Relaxed structures from a DFT study of interstitial B at the 90° Shockley partial in Ge (Fd-3m)

They can include metastable forms and reference structures, such as a clean host or a free molecule. Learned potentials proposed many of the starting structures, and made any amorphous part.

The defect in the dipole's cell (BGe576, net moment 1 μB), relaxed in r2SCAN:
577
Lattice="19.6782 -19.7375 0.0104 21.9969 19.7375 -0.0297 0 0 16.0607" pbc="T T T"
Ge 20.5 -16.857 0.016
Ge 22.781 -16.016 0.012
Ge 15.714 -13.592 0.008
Ge 22.694 -13.557 0.006
Ge 18.037 -12.752 0.009
Ge 24.973 -12.688 0
Ge 11.003 -10.314 0.014
Ge 18.016 -10.283 0.005
Ge 20.341 -9.457 0.001
Ge 20.379 -6.994 0.001
Ge 15.734 -6.169 -0.002
Ge 22.706 -6.164 -0.005
Ge 8.617 -6.145 0.007
Ge 36.363 -3.831 0.024
Ge 15.84 -3.698 -0.002
Ge 22.818 -3.705 -0.003
Ge 3.837 -2.875 0.02
Ge 18.215 -2.887 -0.004
Ge 25.149 -2.87 -0.01
Ge 18.527 -0.434 0.003
Ge 25.42 -0.417 0.003
Ge 38.336 -0.446 -0.002
Ge 36.012 0.325 -0.016
Ge 1.14 0.415 0.037
Ge 35.482 2.761 -0.012
Ge 7.671 2.92 -0.008
Ge 21.147 2.865 -0.004
Ge 28.131 2.852 0.002
Ge 14.355 3.015 0.01
Ge 23.49 3.704 -0.002
Ge 37.788 3.678 -0.017
Ge 16.658 3.756 -0.005
Ge 30.621 6.093 0.023
Ge 16.721 6.192 -0.006
Ge 23.605 6.165 -0.006
Ge 32.977 6.91 -0.004
Ge 19.026 6.997 -0.01
Ge 25.944 6.981 0
Ge 19.053 9.444 -0.008
Ge 25.981 9.449 -0.006
Ge 14.463 10.25 0.006
Ge 21.355 10.277 -0.013
Ge 28.314 10.264 0.002
Ge 14.443 12.683 0.027
Ge 21.324 12.733 -0.012
Ge 28.293 12.742 -0.009
Ge 16.74 13.479 0.005
Ge 23.627 13.564 -0.014
Ge 23.533 16.023 -0.012
Ge 18.92 16.827 -0.003
Ge 3.504 -0.412 0.084
Ge 7.952 0.451 0.071
Ge 30.542 3.597 0.05
Ge 13.924 0.638 0.271
Ge 11.604 0.648 1.303
B 32.904 -0.288 1.46
Ge 11.038 3.001 1.837
Ge 12.203 -6.089 1.94
Ge 12.24 -3.582 1.872
Ge 8.717 7.077 1.928
Ge 17.033 -16.858 2.016
Ge 19.33 -16.016 2.021
Ge 19.23 -13.559 2.014
Ge 26.125 -13.52 1.993
Ge 14.505 -12.803 2.018
Ge 21.534 -12.732 2.01
Ge 14.503 -10.306 2.008
Ge 21.505 -10.274 2.006
Ge 28.383 -10.237 1.969
Ge 16.842 -9.469 2.016
Ge 30.698 -9.48 1.984
Ge 9.838 -9.442 2.022
Ge 23.81 -9.436 2.004
Ge 30.696 -7.057 1.985
Ge 16.88 -6.99 2.018
Ge 23.846 -6.984 2.001
Ge 9.848 -6.931 2.009
Ge 19.227 -6.175 2.012
Ge 26.159 -6.165 1.988
Ge 32.967 -6.211 2.041
Ge 5.041 -3.684 2.033
Ge 19.336 -3.709 2.016
Ge 26.266 -3.711 1.988
Ge 35.225 -2.984 2.019
Ge 21.685 -2.878 2.005
Ge 28.59 -2.918 2.005
Ge 7.363 -2.825 2.042
Ge 14.685 -2.823 1.984
Ge 28.92 -0.468 1.953
Ge 34.871 -0.542 1.969
Ge 21.932 -0.42 2.014
Ge 17.494 0.414 2.034
Ge 24.278 0.423 1.993
Ge 39.403 0.421 2.002
Ge 4.262 2.89 2.014
Ge 17.716 2.87 2.006
Ge 24.627 2.872 2.009
Ge 34.187 3.514 2.001
Ge 20.035 3.698 2.005
Ge 27.009 3.68 2.025
Ge 6.507 3.774 1.976
Ge 13.268 3.896 1.99
Ge 34.164 6.038 1.994
Ge 20.145 6.155 1.999
Ge 27.108 6.152 2.01
Ge 13.296 6.301 1.998
Ge 29.472 6.937 2.037
Ge 15.608 7.025 2
Ge 22.462 6.993 2
Ge 29.502 9.437 2.012
Ge 15.617 9.45 2.004
Ge 22.502 9.454 1.998
Ge 17.914 10.257 2.004
Ge 24.821 10.284 1.998
Ge 17.887 12.695 2.011
Ge 24.801 12.75 1.998
Ge 20.166 13.549 1.998
Ge 27.121 13.585 1.998
Ge 20.076 16 1.998
Ge 22.349 16.847 1.995
Ge 22.042 19.31 2.009
Ge 32.945 -3.761 2.074
Ge 15.179 -0.39 2.08
Ge 4.674 0.439 2.092
Ge 31.739 2.734 2.07
Ge 7.087 -0.353 2.197
Ge 31.256 0.281 2.484
Ge 11.741 -0.358 3.607
Ge 11.138 -2.768 3.908
Ge 27.741 0.362 3.93
Ge 9.883 3.858 3.857
Ge 9.871 6.282 3.912
Ge 20.506 -16.85 4.032
Ge 22.786 -16.008 4.03
Ge 15.738 -13.574 4.022
Ge 22.688 -13.558 4.02
Ge 18.056 -12.744 4.023
Ge 24.976 -12.725 4.011
Ge 11.01 -10.308 4.023
Ge 18.029 -10.28 4.019
Ge 24.942 -10.281 4.007
Ge 20.35 -9.457 4.015
Ge 27.235 -9.462 3.987
Ge 13.338 -9.434 4.007
Ge 20.388 -6.996 4.013
Ge 27.242 -7.034 3.997
Ge 13.357 -6.929 3.983
Ge 29.553 -6.302 3.995
Ge 22.71 -6.163 4.008
Ge 8.688 -6.055 4.028
Ge 15.72 -6.136 4.024
Ge 29.582 -3.898 4.007
Ge 36.356 -3.771 4.031
Ge 15.796 -3.655 4.032
Ge 22.822 -3.706 4.003
Ge 8.677 -3.533 4.022
Ge 3.812 -2.88 4.031
Ge 18.191 -2.871 4.026
Ge 25.148 -2.88 3.992
Ge 3.483 -0.417 4.043
Ge 25.4 -0.424 3.976
Ge 38.293 -0.431 3.99
Ge 1.157 0.427 4.027
Ge 20.849 0.415 4.05
Ge 35.948 0.387 3.953
Ge 28.175 2.807 4.025
Ge 35.516 2.835 3.999
Ge 14.288 2.905 3.975
Ge 21.15 2.868 4.015
Ge 7.616 3.02 4.013
Ge 16.602 3.699 4.008
Ge 23.492 3.708 4.011
Ge 37.827 3.699 3.995
Ge 16.699 6.15 4.003
Ge 23.611 6.173 4.007
Ge 33.001 6.919 4.007
Ge 19.008 6.97 4.006
Ge 25.951 7 4.007
Ge 12.159 7.075 4.002
Ge 19.045 9.419 4.004
Ge 12.156 9.495 4.002
Ge 25.998 9.475 4.005
Ge 14.467 10.26 4.002
Ge 21.343 10.266 4.005
Ge 28.337 10.309 4.006
Ge 14.451 12.689 4.01
Ge 21.318 12.723 4.004
Ge 28.341 12.802 4.001
Ge 16.732 13.521 4.008
Ge 23.617 13.557 4.003
Ge 23.519 16.014 4.002
Ge 18.926 16.843 4.003
Ge 31.803 -2.983 4.142
Ge 18.488 -0.417 4.091
Ge 14.036 0.442 4.061
Ge 30.623 3.559 4.108
Ge 30.647 6.073 4.056
Ge 8.046 0.632 4.302
Ge 31.221 -0.65 4.772
Ge 10.358 0.641 5.34
Ge 28.922 -0.638 5.802
Ge 10.917 2.984 5.865
Ge 8.729 7.049 5.949
Ge 17.024 -16.861 6.045
Ge 19.324 -16.025 6.044
Ge 19.226 -13.566 6.037
Ge 26.119 -13.508 6.035
Ge 14.558 -12.741 6.03
Ge 21.529 -12.741 6.032
Ge 14.532 -10.263 6.014
Ge 21.496 -10.284 6.027
Ge 28.387 -10.256 5.99
Ge 23.799 -9.456 6.016
Ge 30.688 -9.461 6.02
Ge 9.84 -9.446 6.031
Ge 16.866 -9.448 6.025
Ge 16.9 -6.979 6.02
Ge 23.824 -7.008 6.018
Ge 30.691 -7.041 6.023
Ge 9.849 -6.939 6.031
Ge 32.996 -6.28 6.038
Ge 19.244 -6.169 6.021
Ge 26.129 -6.202 6.007
Ge 12.198 -6.095 6.008
Ge 26.192 -3.765 6.011
Ge 5.023 -3.7 6.027
Ge 19.358 -3.708 6.019
Ge 12.227 -3.592 5.983
Ge 28.493 -3.022 5.992
Ge 21.708 -2.874 6.015
Ge 35.196 -2.93 6.015
Ge 7.326 -2.819 6.02
Ge 34.977 -0.454 5.982
Ge 22.005 -0.423 6.026
Ge 24.346 0.421 6.003
Ge 39.405 0.418 6.001
Ge 4.261 2.901 6.032
Ge 17.697 2.863 6.021
Ge 24.635 2.876 6.012
Ge 13.228 3.743 5.991
Ge 20.025 3.69 6.017
Ge 27.008 3.686 6.004
Ge 34.325 3.673 6.03
Ge 6.513 3.794 6.042
Ge 20.139 6.149 6.013
Ge 34.235 6.147 6.014
Ge 13.263 6.191 5.995
Ge 27.107 6.158 6.01
Ge 15.574 6.982 6.003
Ge 22.458 6.987 6.011
Ge 29.461 6.97 6.023
Ge 15.598 9.421 6.003
Ge 22.5 9.448 6.01
Ge 29.497 9.458 6.012
Ge 17.9 10.24 6.004
Ge 24.817 10.278 6.01
Ge 17.883 12.683 6
Ge 24.794 12.742 6.008
Ge 20.162 13.549 6.007
Ge 27.11 13.574 6.006
Ge 20.08 16.006 6.008
Ge 22.357 16.852 6.012
Ge 22.073 19.321 6.016
Ge 32.979 -3.862 6.071
Ge 14.64 -2.821 6.066
Ge 6.803 -0.382 6.134
Ge 4.497 0.434 6.08
Ge 17.316 0.42 6.099
Ge 32.003 2.806 6.104
Ge 14.892 -0.352 6.203
Ge 32.702 0.402 6.328
Ge 10.229 -0.391 7.619
Ge 10.858 -2.803 7.915
Ge 27.936 0.358 7.888
Ge 9.885 3.843 7.908
Ge 15.733 -13.571 8.047
Ge 22.69 -13.559 8.042
Ge 18.051 -12.741 8.047
Ge 24.97 -12.692 8.035
Ge 11.011 -10.296 8.043
Ge 18.024 -10.273 8.04
Ge 24.949 -10.249 8.028
Ge 13.349 -9.458 8.024
Ge 20.347 -9.452 8.036
Ge 27.251 -9.431 7.999
Ge 13.385 -6.969 8
Ge 20.384 -6.989 8.036
Ge 27.278 -6.991 8.012
Ge 15.741 -6.163 8.031
Ge 22.71 -6.162 8.029
Ge 29.587 -6.197 8.029
Ge 8.618 -6.144 8.037
Ge 29.634 -3.754 8.024
Ge 36.355 -3.81 7.99
Ge 8.535 -3.667 8.029
Ge 15.845 -3.693 8.031
Ge 22.82 -3.7 8.032
Ge 18.221 -2.883 8.029
Ge 25.152 -2.871 8.02
Ge 18.537 -0.431 8.036
Ge 25.518 -0.425 7.969
Ge 38.348 -0.442 8.019
Ge 20.877 0.411 8.019
Ge 36.04 0.371 8.005
Ge 28.201 2.828 7.977
Ge 35.522 2.813 8.044
Ge 7.668 2.92 8.024
Ge 21.148 2.865 8.023
Ge 14.352 3.015 8.039
Ge 30.61 3.616 8.017
Ge 23.49 3.703 8.015
Ge 37.824 3.699 8.037
Ge 16.655 3.757 8.022
Ge 30.643 6.112 8.011
Ge 16.719 6.191 8.014
Ge 23.604 6.164 8.018
Ge 9.862 6.265 7.959
Ge 32.998 6.937 8.016
Ge 12.16 7.04 8
Ge 19.024 6.996 8.017
Ge 25.941 6.984 8.014
Ge 19.053 9.442 8.014
Ge 12.159 9.463 8.004
Ge 25.98 9.452 8.017
Ge 14.472 10.223 8.014
Ge 21.353 10.279 8.016
Ge 28.311 10.277 8.018
Ge 14.461 12.645 8.022
Ge 21.325 12.735 8.016
Ge 28.291 12.751 8.015
Ge 16.738 13.492 7.999
Ge 23.626 13.567 8.018
Ge 23.535 16.026 8.021
Ge 18.919 16.829 8.01
Ge 20.495 -16.857 8.06
Ge 22.778 -16.018 8.051
Ge 31.951 -3.019 8.108
Ge 3.838 -2.873 8.054
Ge 3.498 -0.412 8.133
Ge 1.131 0.416 8.1
Ge 7.951 0.451 8.105
Ge 13.922 0.637 8.303
Ge 32.52 -0.663 8.51
Ge 11.604 0.646 9.334
Ge 34.733 -0.674 9.788
Ge 12.241 -3.58 9.904
Ge 11.038 2.998 9.867
Ge 26.122 -13.524 10.027
Ge 21.527 -12.736 10.048
Ge 14.501 -10.308 10.042
Ge 21.503 -10.277 10.041
Ge 28.377 -10.245 10.005
Ge 16.841 -9.471 10.05
Ge 30.686 -9.488 10.024
Ge 23.808 -9.436 10.038
Ge 30.688 -7.066 10.029
Ge 23.847 -6.983 10.036
Ge 9.849 -6.928 10.041
Ge 19.229 -6.174 10.045
Ge 26.16 -6.159 10.023
Ge 12.204 -6.087 9.972
Ge 19.341 -3.706 10.05
Ge 26.261 -3.705 10.028
Ge 35.245 -3.055 10.012
Ge 21.693 -2.875 10.038
Ge 28.581 -2.897 10.039
Ge 14.687 -2.821 10.015
Ge 21.983 -0.42 10.029
Ge 28.84 -0.445 10.012
Ge 24.357 0.414 9.986
Ge 4.262 2.887 10.049
Ge 17.716 2.877 10.036
Ge 24.64 2.87 10.012
Ge 34.157 3.52 10.03
Ge 20.038 3.701 10.033
Ge 27.019 3.672 9.992
Ge 6.506 3.771 10.011
Ge 13.267 3.893 10.02
Ge 34.153 6.043 10.023
Ge 27.112 6.15 10.009
Ge 20.144 6.158 10.028
Ge 13.297 6.297 10.028
Ge 15.611 7.013 10.024
Ge 22.463 6.992 10.026
Ge 29.466 6.966 10.02
Ge 8.713 7.07 9.962
Ge 15.623 9.433 10.021
Ge 22.501 9.453 10.026
Ge 29.497 9.455 10.02
Ge 17.914 10.256 10.02
Ge 24.821 10.281 10.025
Ge 17.885 12.694 10.014
Ge 24.8 12.748 10.028
Ge 20.163 13.549 10.023
Ge 27.12 13.581 10.029
Ge 20.07 16 10.019
Ge 22.343 16.846 10.026
Ge 17.017 -16.877 10.075
Ge 19.317 -16.028 10.068
Ge 19.221 -13.569 10.055
Ge 14.497 -12.807 10.052
Ge 9.839 -9.438 10.052
Ge 16.882 -6.989 10.051
Ge 33 -6.355 10.057
Ge 33.011 -3.957 10.078
Ge 5.04 -3.688 10.066
Ge 7.362 -2.827 10.075
Ge 15.182 -0.388 10.11
Ge 4.674 0.437 10.132
Ge 17.498 0.419 10.063
Ge 39.319 0.394 10.081
Ge 31.691 2.798 10.075
Ge 21.992 19.303 10.065
Ge 7.088 -0.356 10.232
Ge 31.153 0.378 10.156
Ge 11.744 -0.359 11.637
Ge 11.137 -2.768 11.939
Ge 9.883 3.852 11.888
Ge 9.87 6.274 11.943
Ge 24.981 -12.714 12.044
Ge 24.954 -10.265 12.04
Ge 20.338 -9.47 12.048
Ge 13.331 -9.44 12.039
Ge 27.249 -9.433 12.02
Ge 20.384 -7.005 12.046
Ge 27.274 -6.993 12.03
Ge 13.355 -6.933 12.015
Ge 22.708 -6.163 12.041
Ge 29.584 -6.214 12.034
Ge 29.655 -3.774 12.039
Ge 36.385 -3.829 12.028
Ge 22.825 -3.704 12.04
Ge 25.154 -2.866 12.032
Ge 38.088 -0.468 12.037
Ge 25.409 -0.411 12.025
Ge 35.549 0.243 12.011
Ge 27.74 0.427 12.005
Ge 35.394 2.742 12.044
Ge 14.291 2.905 12.005
Ge 21.16 2.868 12.038
Ge 28.127 2.871 12.035
Ge 7.619 3.015 12.044
Ge 37.742 3.625 12.038
Ge 16.605 3.704 12.04
Ge 23.505 3.701 12.027
Ge 30.61 6.145 12.048
Ge 16.699 6.157 12.038
Ge 23.616 6.168 12.03
Ge 32.981 6.913 12.035
Ge 19.008 6.976 12.035
Ge 25.959 6.987 12.025
Ge 12.158 7.063 12.032
Ge 19.04 9.427 12.033
Ge 12.156 9.48 12.032
Ge 26 9.465 12.028
Ge 14.48 10.201 12.035
Ge 21.342 10.265 12.035
Ge 28.339 10.298 12.035
Ge 14.476 12.61 12.04
Ge 21.312 12.722 12.034
Ge 28.341 12.794 12.032
Ge 16.741 13.477 12.027
Ge 23.613 13.551 12.034
Ge 23.51 16.008 12.033
Ge 18.928 16.838 12.028
Ge 20.508 -16.854 12.068
Ge 22.787 -16.007 12.064
Ge 15.691 -13.632 12.058
Ge 22.692 -13.553 12.053
Ge 18.019 -12.778 12.059
Ge 11.005 -10.312 12.057
Ge 18.011 -10.305 12.052
Ge 8.687 -6.058 12.06
Ge 15.717 -6.139 12.055
Ge 15.796 -3.655 12.062
Ge 8.677 -3.536 12.054
Ge 31.966 -3.022 12.071
Ge 3.805 -2.887 12.063
Ge 18.191 -2.869 12.056
Ge 32.224 -0.585 12.087
Ge 3.472 -0.425 12.075
Ge 18.502 -0.415 12.113
Ge 1.14 0.42 12.061
Ge 14.039 0.442 12.089
Ge 20.873 0.413 12.064
Ge 30.523 3.674 12.065
Ge 8.055 0.628 12.332
Ge 10.363 0.64 13.372
Ge 10.92 2.982 13.896
Ge 14.497 -10.316 14.043
Ge 28.384 -10.263 14.017
Ge 30.681 -9.473 14.044
Ge 23.808 -9.439 14.045
Ge 30.685 -7.055 14.043
Ge 16.884 -7.002 14.049
Ge 23.845 -6.984 14.047
Ge 33.001 -6.362 14.049
Ge 19.231 -6.182 14.05
Ge 26.156 -6.153 14.036
Ge 12.195 -6.097 14.038
Ge 33.035 -3.968 14.046
Ge 19.349 -3.717 14.049
Ge 26.255 -3.701 14.04
Ge 12.226 -3.593 14.013
Ge 21.7 -2.879 14.047
Ge 28.575 -2.898 14.034
Ge 7.324 -2.823 14.049
Ge 28.809 -0.444 14.014
Ge 24.33 0.424 14.047
Ge 31.133 0.377 14.01
Ge 39.329 0.386 14.003
Ge 24.622 2.879 14.048
Ge 13.231 3.74 14.022
Ge 20.033 3.692 14.044
Ge 34.144 6.032 14.049
Ge 13.267 6.186 14.026
Ge 20.142 6.152 14.042
Ge 27.099 6.166 14.048
Ge 8.728 7.044 13.977
Ge 15.575 6.981 14.048
Ge 22.465 6.982 14.04
Ge 22.501 9.444 14.04
Ge 17.9 10.24 14.044
Ge 24.821 10.268 14.04
Ge 17.877 12.682 14.045
Ge 24.794 12.734 14.037
Ge 20.157 13.545 14.042
Ge 27.111 13.563 14.038
Ge 20.067 16 14.044
Ge 22.345 16.846 14.043
Ge 22.03 19.311 14.032
Ge 17.002 -16.887 14.067
Ge 19.306 -16.037 14.069
Ge 19.217 -13.576 14.065
Ge 26.12 -13.511 14.064
Ge 14.488 -12.815 14.06
Ge 21.525 -12.74 14.06
Ge 21.501 -10.28 14.056
Ge 9.835 -9.452 14.065
Ge 16.838 -9.481 14.054
Ge 9.847 -6.944 14.063
Ge 5.022 -3.709 14.058
Ge 35.269 -3.077 14.054
Ge 14.639 -2.82 14.095
Ge 21.993 -0.425 14.058
Ge 4.505 0.432 14.1
Ge 17.322 0.422 14.123
Ge 31.674 2.795 14.068
Ge 4.267 2.899 14.059
Ge 17.702 2.866 14.051
Ge 34.144 3.506 14.062
Ge 26.986 3.699 14.051
Ge 6.516 3.793 14.07
Ge 29.456 6.963 14.069
Ge 15.599 9.42 14.058
Ge 29.493 9.451 14.053
Ge 34.755 -0.702 14.211
Ge 6.808 -0.385 14.159
Ge 14.895 -0.351 14.23
Ge 32.621 -0.667 15.564
Ge 10.231 -0.391 15.649
Ge 10.858 -2.804 15.944
Ge 9.887 3.844 15.937
Ge 27.255 -9.425 16.024
Ge 13.379 -6.978 16.027
Ge 27.284 -6.983 16.037
Ge 29.594 -6.191 16.045
Ge 29.656 -3.745 16.041
Ge 31.974 -3.017 16.016
Ge 20.862 0.412 16.048
Ge 27.775 0.404 16.045
Ge 9.864 6.266 15.987
Ge 12.163 7.04 16.027
Ge 12.161 9.462 16.029
Ge 24.953 -10.245 16.055
Ge 13.339 -9.471 16.052
Ge 8.535 -3.668 16.058
